Calculated properties

crystal, space group, system, functional, remark, result
bare monoclinic HfO2(001), -, "surface O atom (bonded to 4 Hf; 2.7 Å below the adsorbate-free surface's top heavy atom) beside intact adsorbed MoF6, coverage 0.95 per nm²", r2SCAN on r2SCAN+rVV10 geometries, "the surface is metastable, as it has a lower form; partly dissociated, with a bond stretched by over 18%; at best metastable, as a reacted form is lower; a bond of the surface opens", "atoms-in-molecules (AIM) charge on O in the ground state -1.34 e; QTAIM charge of O in the presence of the core hole, including the hole's charge -0.82 e"
Si self-diffusion along the Σ3 (111)[1-10] symmetric tilt grain boundary in diamond-cubic Si, -, charge 0, DFT (PBEsol), not checked against measurements, Si vacancy migration energy along [1-10] 0.12 eV; Si vacancy migration energy along [11-2] 0.12 eV
Ti(CH2)(CH3) adsorbed on the (131) surface of C54-phase TiSi2 with mixed Si/Ti termination (lattice parameters a < b < c), -, -, RPBE//rev-vdW-DF2, the same calculation in rev-vdW-DF2 missed its lab check, "reaction energy of formation from solid titanium, gaseous CH4 and gaseous H2 0.79 eV"
gaseous ZrF(OH), -, name: fluoro(hydroxo)zirconium, binary-encounter-Bethe (BEB) theory on G0W0 levels//ωB97X-D3(BJ), not checked against measurements; a ground state's spin is unsure, maximum total electron ionization cross section σ_max 8.82 Å²; incident electron energy at maximum ionization cross section 78 eV
the reaction TiI4* → TiI3* + I* on Al-terminated Al3Ti(110) precovered with 17.1 H per nm², -, 1.4 nm² cell, optB88-vdW//rev-vdW-DF2, "the same calculation in rev-vdW-DF2 missed its lab check on clean surfaces' barriers; the surface itself rearranges; the layer rearranges into a higher form than its reference, and a lower one may exist; an adsorbed state may be short-lived; it may split as it lands; the search may have missed a lower arrangement of the layer", transition-state energy relative to the adsorbed reactant 0.13 eV
gas-phase dissociative electron attachment e⁻ + Ti(MeCp)H3 → TiH3 + MeCp⁻, -, -, B2GP-PLYP-D3(BJ)//ωB97X-D3(BJ), not checked against measurements, thermodynamic threshold (T = 0 K) 2.52 eV
monoclinic ZrO2, P21/c, "W on Zr's site, charge 0, spin 1, about C1 symmetry, nucleus: O with 3 Zr at 2.17 to 2.28 Å and 1 W at 2.20 Å, 2.2 Å from the atom with the most spin", HSE06 hybrid DFT, -, ¹⁷O A_iso 0.90 MHz; electron–nuclear dipolar coupling constant T for ¹⁷O (A∥ = A_iso + 2T) 1.86 MHz; ¹⁷O NQCC -1.62 MHz; electric field gradient asymmetry parameter 0.42; net unpaired spin inside the atomic Voronoi polyhedron 0.037 electrons; p-projected spin magnetization within the atom's PAW sphere 0.005 electrons
amorphous In-Ga-Zn-O (In:Ga:Zn = 1:4:1), -, "In atom (with a share of the trapped electrons; neighbours O at 2.08, 2.11, 2.26 and 2.34 Å; nearest metal Ga at 2.62 Å; 5.64 Å from the defect) at interstitial H (charge -1; as a hydroxyl; nearest metals Zn at 2.4 Å, Ga at 2.4 Å, Ga at 2.4 Å, Ga at 2.5 Å and Ga at 2.7 Å)", r2SCAN ΔSCF, "not checked against measurements; a learned potential made the glass; metals trap two of the electrons, and in HSE06 such forms are almost never as stable as charge +1; includes a lasting rearrangement of the glass; without the cell's charged background, about 0.2 eV higher per unit of positive charge", In 3d core-level shift (CLS) from the mean In binding energy in the pristine film -0.58 eV
ordered Mg0.75Cd0.25Te, P-43m, "beryllium-on-magnesium substitution, atomically ordered alloy", r2SCAN+rVV10, -, Bader charge of the Be atom in charge state 0 1.57 e
CH2CNCCH2(a) → CH2CNCCH(a) + H(a) on CoSi2(110)-Co/Si, -, -, r2SCAN+rVV10//rev-vdW-DF2, not checked against measurements, reaction energy with each species adsorbed separately 0.38 eV
CuAu-type In0.5Ga0.5As, -, "complex of a silicon-on-gallium substitution and a zinc-on-gallium substitution, alternating In and Ga (001) planes (real alloy largely random), charge state 0", r2SCAN meta-GGA, "such values missed their lab check, which had only other elements; one k-point can split like atoms by about 0.3 eV", "In 3d ΔBE (initial state, defective minus perfect crystal, 4-atom average at 3.6 Å from the defect center) 0.03 eV; Ga 2p ΔBE (initial state, defective minus perfect crystal, 2-atom average at 4.6 Å from the defect center) 0.12 eV; indium 3d initial-state core-level shift (CLS) in binding energy with respect to the pristine crystal, for the one atom with the lower value among 2 inequivalent types 5.5 Å from the center of the defect -0.11 eV; In 3d BE shift vs. defect-free bulk in the initial-state approximation (single atom 5.5 Å from the defect centre, higher-valued of 2 environments at this distance) 0.13 eV; defect-induced change in the 2p binding energy of one gallium atom 6.2 Å from the center of the defect (initial-state model, relative to the perfect crystal) 0.13 eV"
bare Ta(100), -, "recoil ejection of Ta from the surface, kick along the outward normal to the Ta atom, which has 9 Ta-Ta bonds to the surface and is outermost, 0.87 nm² cell at 0 K, one trajectory after a recoil of 9.841 eV", r2SCAN molecular dynamics, -, instantaneous restoring force experienced by Ta at time 185.53 fs 0.71 eV/Å; instantaneous restoring force experienced by Ta at time 233.53 fs 0.37 eV/Å; instantaneous restoring force experienced by Ta at time 293.53 fs 0.29 eV/Å
Ag, Fm-3m, As_Ag at the (111) CTB, r2SCAN (VASP), -, "net atomic charge of As from Bader analysis, site nearest the fault plane -0.3 e; closest arsenic–silver contact at the position nearest the plane of the fault 2.917 Å; off-center displacement of As at the site closest to the fault plane 0.00 Å; Q_Bader(As), far from the fault -0.3 e; minimum As–Ag distance far from the fault plane 2.915 Å; off-center displacement of As far from the fault 0.00 Å"
C on Si's site with added H near the interface of nitrided SiO2 on the polar faces of 4H-SiC, -, "3.2 Å into 4H-SiC from interface 1, Si face (0001) of 4H-SiC against nitrided SiO2", HISS, one site in one model; the passivant doesn't stay bonded at the defect; not checked against measurements, "ΔE_rxn of passivation by atom exchange with molecular H2 (< 0 if exothermic, mid-gap Fermi level in 4H-SiC) -0.63 eV"
TiB2, P6/mmm, "vacancy-assisted bismuth migration, substitutional on the Ti site, paired with V_Ti", r2SCAN meta-GGA, -, "QB(Bi, TS) from Bader charge analysis 0.75 e; Bi magnetic moment at the saddle point 0 Bohr magnetons; relaxation volume at the saddle point 17.1 Å3; minimum Bi-B distance at the transition state 2.39 Å; minimum Bi-Ti distance at the transition state 2.54 Å"
free-standing (010) slab of polar orthorhombic (Pca21) Hf0.5Zr0.5O2 with 6 cation layers, -, "polar axis c, Hf and Zr in alternate planes, 2×1 cell, bare, doped with 2 N for O and 1 O vacancy per 53 Å² cell, dopants in the middle layers", r2SCAN+rVV10, not checked against measurements; the doped film is only metastable, "mean change on doping in the bond vectors of cation layer 1, counted from the surface, mean of both faces 0.17 Å; mean change on doping in the bond vectors of cation layer 2, counted from the surface, mean of both faces 0.41 Å; mean change on doping in the bond vectors of cation layer 3, counted from the surface, mean of both faces 0.27 Å"
Cl loss from SiHCl3* to give SiHCl2* and Cl* on the Si-terminated (112) facet of tetragonal-phase MoSi2 already carrying 19.4 Mo adatoms per nm², -, slab cell with a surface area of 1.24 nm², RPBE//rev-vdW-DF2, no saddle was found on the path; further bonds break past the saddle, energy of the highest point on the proposed path relative to the gas-phase reactant 0.30 eV
"gallium zinc oxide (amorphous, 5 Ga per 1 Zn)", -, "Ga atom (bonded to 4 O; 2.72 Å from the defect) at interstitial H (charge -1; as a hydroxyl; nearest metals Ga at 2.5 Å, Zn at 2.5 Å, Ga at 2.6 Å, Ga at 2.7 Å and Ga at 2.9 Å)", HSE06 on r2SCAN geometries, such values missed their lab check; a learned potential made the glass; metals trap two of the electrons, C_Q(⁷¹Ga) -17.6 MHz
an O vacancy with added 2 H near the interface of Hf0.5Zr0.5O2/SiO2 on Si(001), -, "0.1 Å into the amorphous Hf0.5Zr0.5O2 from interface 2, the first interface of SiO2 with Hf0.5Zr0.5O2", HSE06 hybrid DFT, one site in one model; one charge is only metastable; includes a wider rearrangement of the stack; its depth differs with its charge; this method missed its lab check, +2/+1 trap level above the silicon valence band edge 1.84 eV; +1/0 trap level above the silicon valence band edge -1.38 eV
GeO2 layer on the (001) surface of germanium, -, "interstitial H (charge 0; spin moment 1 μB; 2.4 Å into the amorphous GeO2 from the interface; nearest its centre are H at 0.0 Å, O at 1.0 Å and O at 2.2 Å) in a stack", PBEsol on HSE06 geometries, "atoms' shifts narrowly missed their lab check; one small model of the interface; the H stays a proton, with its electrons on the stack's own atoms", "defect-induced chemical shift of the germanium 2p binding energy (initial state, one atom, higher-valued of 2 environments at 3.7 Å from the defect centre) 0.18 eV; initial-state O 1s BE with the defect minus that without it, for one atom 3.8 Å from the defect center 0.04 eV; initial-state Ge 2p BE with the defect minus that without it, for one atom 3.9 Å from the defect center -0.50 eV"
amorphous In-Ga-Zn-O (In:Ga:Zn = 2:1:2), -, "In atom (bonded to 6 O at 2.06 to 2.53 Å), pristine structure from quench run 5", r2SCAN with semicore states, "such values missed their lab check, which had only other elements; a learned potential made the glass", nuclear quadrupole interaction constant C_Q(¹¹⁵In) -214 MHz
rock salt AlN with Be on 25% of the cation sites and Ge on 25% of the cation sites, -, "stress-free, one quasi-random Al24Be12Ge12N48 cell", r2SCAN+rVV10, -, effective coordination number (ECN) of Al 5.9; average bond distance of Al to its bonded neighbors 2.016 Å; effective coordination number (ECN) of Ge 5.8; average bond distance of Ge to its bonded neighbors 1.995 Å; effective coordination number (ECN) of Be 3.0; average bond distance of Be to its bonded neighbors 1.738 Å
S diffusion in the Σ9 symmetric tilt grain boundary of fcc Rh with (221) boundary plane and [1-10] tilt axis, -, -, RPBE, the same calculation in r2SCAN missed its lab check; may depend on the cell's width, "activation energy difference relative to bulk diffusion, along the easiest direction -1.41 eV; minimum Qgb plus segregation energy, relative to lattice diffusion -2.89 eV"
bond scission of adsorbed Al(C2H5)2 that gives Al(C2H5)* and C2H5* on the Al-terminated (100) surface of NiAl, -, -, RPBE//rev-vdW-DF2, -, transition-state energy relative to the adsorbed reactant 0.09 eV
Fe_2 cluster on 1L-MoTe2, -, most stable horizontal arrangement, r2SCAN+rVV10, -, d_min(Fe-Fe) in the cluster 2.21 Å; nearest-neighbour distance to surface Te 2.48 Å; Bader charge transfer from the cluster to the support (positive when the cluster loses electrons) 0.45 e; net Hirshfeld spin moment of the cluster 6.0 Bohr magnetons; adhesion energy relative to the free cluster frozen in its supported geometry (positive = bound) 1.90 eV
second transition state in the aqueous cleavage of the Si-O bond of Si(OH)3-OH by HF2⁻, -, "6 further explicit waters, etchant at 1 mol/L, associative path; at this point: H transfer", B3LYP-D4/C-PCM, -, Si–O(leaving group) distance 1.759 Å; unsigned wavenumber of the imaginary mode 426 cm^-1
MgO, Fm-3m, "copper-on-magnesium substitution, charge +1, spin 1, about Oh symmetry, nucleus: Mg with 6 O at 2.08 to 2.11 Å, 2.98 Å from the atom with the most spin, mean of 12 alike", DD-PBE0 on HSE06 geometries, -, net unpaired spin inside the atomic Voronoi polyhedron -0.002 electrons
SiH2I2 adsorbed on the clean GaAs(110) surface, -, molecularly adsorbed at 0.74 per nm², ωB97M-V//r2SCAN+rVV10, "the same calculation in r2SCAN+rVV10 missed its lab check; at best metastable, as a reacted form is lower in r2SCAN+rVV10", E_ads (negative for stable adsorption) -0.96 eV
Os, P63/mmc, interstitial N at the I2 stacking fault on (0001), PBEsol on r2SCAN geometries, not checked against measurements, "ΔE_seg, most favourable site in the fault, negative values favouring segregation -1.512 eV"
gaseous ZnEt(OiPr), -, name: ethyl(isopropoxo)zinc, G0W0@ωB97X-D3(BJ)//ωB97X-D3(BJ), not checked against measurements, "vertical ionization energy from occupied level 8 (counted from the HOMO, degenerate levels as one) 13.8 eV; vertical ionization energy from occupied level 9 (counted from the HOMO, degenerate levels as one) 14.5 eV; vertical ionization energy from occupied level 10 (counted from the HOMO, degenerate levels as one) 14.9 eV; vertical ionization energy from occupied level 11 (counted from the HOMO, degenerate levels as one) 15.1 eV; vertical ionization energy from occupied level 12 (counted from the HOMO, degenerate levels as one) 15.8 eV; vertical ionization energy from occupied level 13 (counted from the HOMO, degenerate levels as one) 16.8 eV"
amorphous In-Ga-Zn-O (In:Ga:Zn = 1:3:6), -, "Ga atom (neighbours O at 1.86, 1.89 and 1.91 Å; H at 2.09 Å; nearest metal Zn at 3.07 Å; 2.09 Å from the defect) with the most spin in its sphere at an O vacancy holding one H (charge 0; as H on metal; the missing O was bonded to 2 Ga and 2 Zn; nearest metals Ga at 1.8 Å, Ga at 2.1 Å, Zn at 2.5 Å, Zn at 2.9 Å and Zn at 2.9 Å)", r2SCAN meta-GGA, not checked against measurements; a learned potential made the glass; this method's Ga and In couplings were 30 to 70% too small in two measured radicals; the isotropic part lacks core polarization; this form is never the stable one in HSE06, ⁶⁹Ga isotropic hyperfine coupling constant 1480 MHz; smallest-magnitude ⁶⁹Ga A-tensor principal value 1427 MHz; ⁶⁹Ga HFC tensor principal value of intermediate magnitude 1429 MHz; principal ⁶⁹Ga HFCC (largest in magnitude) 1585 MHz
"wz-GaN:Be,Hf with 8.33% Be and 8.33% Hf as percentages of all cation sites", -, "zero external stress, random alloy modelled by one Ga40Be4Hf4N48 SQS", r2SCAN meta-GGA, not checked against measurements, a lattice parameter 3.192 Å; unit-cell dimension along the c axis 5.158 Å